When MnAg3Se4 (space group I-42m) is calculated with r²SCAN, the lattice constant a is 5.930 Å and the lattice constant c is 11.45 Å.

When As(S) (site 4 of 4) in a sheet of Mo4S4Se6W (25% As doping) is calculated with r²SCAN, the lattice constant a is 3.274 Å, the lattice constant b is 28.12 Å, the height between the outermost atoms is 3.536 Å, the mean distance from the doped site to its 3 nearest neighbours is 2.570 Å and the change in area per atom is -0.036 %.